Calculated properties

* TiPtSe4 (P2/m): DFT (LDA) (remark: doubtful: it includes the strain energy of another functional's geometry) formation energy -0.68 eV/atom
* BeGeN2 (P-6m2): PBE+D3(BJ) volume 10.5 Å³/atom
* c-BN, ε_[110] = -1.2%, uniaxial: DFT-PBEsol mean electronic relative permittivity 4.629; vs measured: unstrained BN (zincblende, F-43m): electronic permittivity 4.5
* NbSi2C3 (P3m1), under biaxial strain of -3.6% in the (11-20) plane: PET-OMat-S (machine-learned potential) volume 11.2 Å³/atom
* HfCrC (P3m1): DFT (LDA) net magnetic moment 0.00 μB/atom
* LiPb2ReO6 (Fm-3m): DFT-PBEsol elastic constant C44 55.95 GPa, Poisson's ratio (Hill average) 0.327, longitudinal speed of sound in a polycrystal 4.145 km/s, transverse speed of sound in a polycrystal 2.099 km/s, elastic Debye temperature 304.3 K
* CrMnV2O8 (C2/m), under biaxial strain of -1% in the (001) plane: DFT (LDA) volume 10.9 Å³/atom
* Zr2Si3C5 (P3m1): SCAN (remark: doubtful) mean electron effective mass 1.77 m_e
* Ir2Cu3Al3 (P-6m2): DFT (LDA) density of states within about 0.2 eV of the Fermi level 0.396 states/eV per atom
* D022 VAl3: DFT-PBE lattice constant a 3.767 Å, lattice constant c 8.312 Å, density 3.713 g/cm³, mean distance to the nearest neighbour 2.664 Å; vs measured: a = 3.78, c = 8.321 Å (D022)
* Ga2AlAs3 (Imm2), ε_[010] = +2%, uniaxial: PBE+D4 volume 23.0 Å³/atom
* ZrNbP (Pnma), under biaxial strain of -2.4% in the (001) plane: DFT-PBEsol density of states within about 0.4 eV of the Fermi level 0.427 states/eV per atom, energy relative to the unstrained cell 25.30 meV/atom, mean in-plane stress, positive in tension -10.37 GPa